Calculated properties

| Crystal | Case | Functional | Remark | Widest opening diameter with the most weakly bound molecule removed [Å] | van der Waals surface coverage | Largest pinhole diameter [Å] | Mean molecular height above the surface, measured to the topmost atom [Å] |
|---|---|---|---|---|---|---|---|
| bare W(110) | full inhibitor layer of benzaldehyde (bound by benzaldehyde → C7H5O* + ½ H2), 1.48 nm² cell, 2.0 molecules per nm² | r2SCAN+rVV10 | - | 6.6 | 0.83 | 1.9 | 2.9 |
| O-precovered Mo(110) (θ = 0.5 ML, threefold hollows, 2×1 structure) | full inhibitor layer of butanethiol (bound by BuSH → C4H9S* + ½ H2), 1.82 nm² cell, 5.0 molecules per nm² | r2SCAN+rVV10 | - | 2.4 | 0.96 | 1.0 | 6.5 |
| bare Ru(0001) slab | full inhibitor layer of methanethiol (bound by MeSH → CH3S* + ½ H2), 1.57 nm² cell, 6.3 molecules per nm² | r2SCAN+rVV10 | - | 2.1 | 0.89 | 1.0 | 4.0 |
| a-Al<sub>2</sub>O<sub>3</sub> slab with 7.2 surface OH per nm² | full inhibitor layer of CF3C2H4SH (bound by CF3C2H4SH + OH* → C3H4SF3* + H2O), 1.11 nm² cell, 2.7 molecules per nm² | r2SCAN+rVV10 | one patch of a glass that a learned potential made; the full layer is unfavourable at 200 °C and 100 Pa; the slab has a lower form | 4.8 | 0.76 | 3.6 | 3.8 |
| a-SiO<sub>2</sub> slab with 4.1 surface OH per nm² | full inhibitor layer of butanethiol (bound by BuSH + OH* → C4H9S* + H2O), 1.45 nm² cell, 3.4 molecules per nm² | r2SCAN+rVV10 | one patch of a glass that a learned potential made; the full layer is unfavourable at 200 °C and 100 Pa; the slab has a lower form; this layer may not form | 2.4 | 0.94 | 1.6 | 3.5 |